Calculated properties

orthorhombic CoSe₂ was studied in DFT (r2SCAN), where its ρ_calc equals 6.90 g/cc, its E_hull (compound itself excluded from the hull) equals -43 meV per atom, its E_coh equals 3.60 eV per atom and its total density of states (TDOS) at EF equals 0.29 per eV per atom. Measurements on it find a density of 7.23 g/cm³ (marcasite, from X-ray cell).
Within DFT-PBEsol, Ti₂V₄CoAl₃ in R3̄m, rhombohedral is found to have a ρ_calc of 5.34 g/cc, an E_hull (compound itself excluded from the hull) of 120 meV per atom and a total density of states (TDOS) at EF of 1.29 per eV per atom.
BaCrHfO₆ in P1̄, triclinic (spin-unpolarized) was studied in DFT (r2SCAN), where its ρ_calc equals 5.94 g/cc and its E_coh equals 6.14 eV per atom.
Within DFT (r2SCAN), GeIr₂O₅ in P1̄, triclinic is found to have a ρ_calc of 10.47 g/cc, an E_hull (compound itself excluded from the hull) of 87 meV per atom, an E_coh of 5.17 eV per atom and a total density of states (TDOS) at EF of 0.36 per eV per atom.